FeSe5TeV2 (No. 8); vdW-DF2; net spin moment 0.22 μ_B/atom
La8SSeTe4W2 (No. 12); PET-OMat-S (machine-learned potential); lowest Γ-point phonon frequency excluding acoustic modes (imaginary reported as negative) -48.16 cm^-1